First-principles data

When near-interface O vacancy in Si4O5N2/Si(001) (d_int = 0.6 Å (in a-Si4O5N2, from interface #1)) is calculated with HISS (remark: one site in one model; shallow levels aren't counted), the stable charge across the gap of Si is 0.00 e.

We ran r2SCAN meta-GGA on N on Si's site with added H near the SiO2/Si(001) interface, model 2 (d_int = 0.8 Å (in a-SiO2, from interface #1)) (remark: one site in one model; shallow levels aren't counted; includes a wider rearrangement of the stack; its depth differs with its charge) and found that its stable charge across the gap of Si is 0.00 e.

We ran HISS on interstitial O near the interface of HfSiO4 on Si(001) (0.5 Å into the Si from interface 2, the lower (001) face of Si against HfSiO4, bonded to 2 Si at charge 0) (remark: one site in one model; shallow levels aren't counted) and found that its stable charge across the gap of Si is 0.00 e.

When the near-interfacial B_Si defect with H incorporated in HfO2-on-Si(001) (at a depth of 8.6 Å in Si, measured from interface 1 between its upper (001) face and HfO2) is calculated with r2SCAN meta-GGA (remark: one site in one model; shallow levels aren't counted), the stable charge across the gap of Si is 0.00 e.